Task: estimate the HSE result for orthorhombic MnNiCuO4 (space group Imma).
Answer: ω_max(Γ) in HSE06 without LO-TO splitting 705 cm^-1, IR intensity of the strongest mode (HSE06) 1738 km/mol per formula unit, total IR intensity per unit volume (HSE06) 69.05 km/mol per Å³, fraction of the total IR intensity in the strongest line (HSE06) 35 % and HSE06 frequency of the most intense IR mode 411 cm^-1

Task: estimate the r²SCAN result for tetragonal V2ThHgO8 (space group I-4m2).
Answer: ΔH_f -2.61 eV/atom

Task: estimate the Boltzmann equation in r2SCAN+rVV10, with Hg's mass set to 112.4 result for MgHgSe2 (space group Pmn21) (temperature: 300, mass of: Hg, mass: 112.4).
Answer: orientation-averaged phonon thermal conductivity at room temperature from the Boltzmann transport equation using r²SCAN and a modified mass for one element 0.94 W/mK, lattice thermal conductivity along the most conductive direction at room temperature (BTE, r2SCAN, atomic mass of one element changed) 1.27 W/mK, κ_lat along the lowest-conductivity axis (T = 300 K, BTE, r²SCAN, mass of one atomic species changed) 0.65 W/mK, r2SCAN-BTE phonon thermal conductivity anisotropy factor (highest/lowest direction) at room temperature after changing the atomic mass of one element 1.96, κ_lat (avg., isotopically pure, 300 K, r2SCAN-BTE, mass of one element modified) 0.95 W/mK and mean fractional linewidth ⟨Γ/ω⟩ at room temperature from the phonon BTE (r2SCAN, one element assigned a different mass) 6.47 %

Q: What does r2SCAN+rVV10 give for monoclinic ZrSc2Te4 (space group C2/m)?
A: The atomic volume is 28.2 Å³/atom.